r²SCAN gives interstitial oxygen near the interface between amorphous ZrO₂ and the underlying amorphous Al₂O₃ (z = 0.9 Å into a-Al₂O₃ (z = 0 at interface 1), bonding neighbors: q = +2, 2 Al + 1 Zr, and q = -2, 3 Al) (remark: one site in one model; the defect moves or rebonds away from this site; not converged with the cell's size; its depth differs with its charge; the same calculation in HSE06 missed its lab check) a transition level above valence band of amorphous ZrO2 (0/-2) of 1.46 eV.